Computed values

Formula  Symmetry  Method  Coherence length without defects in r2SCAN [nm]  London penetration depth without defects in r2SCAN [nm]  Product of λ and the phonons' mean square energy in r2SCAN [meV²]  Logarithmic mean energy of the phonons that couple [meV]
HfZrTc2  Fm-3m, cubic  DFT (r2SCAN)  2554  32  142  17.6